DFT results

| compound | system | functional | remark | isotropic ¹⁷O hyperfine constant A_iso [MHz] | ¹⁷O dipolar hyperfine coupling T (A∥ = a_iso + 2T) [MHz] | eQV_zz/h at the ¹⁷O nucleus [MHz] | EFG asymmetry parameter η | spin density integrated over the atom's Voronoi cell [electrons] | s-projected spin magnetization within the atom's PAW sphere [electrons] |
|---|---|---|---|---|---|---|---|---|---|
| m-hafnia | complex of Hf-site W and an O self-interstitial (W_{Hf}–O_{i}), charge +1, spin 1/2, about C1 symmetry, nucleus: O with 1 O at 2.03 Å and 3 Hf at 2.09 to 2.19 Å, 2.03 Å from the atom with the most spin | DFT-HSE06 | this charge is never the stable one | -50.1 | -67.6 | -4.14 | 0.32 | 0.398 | 0.009 |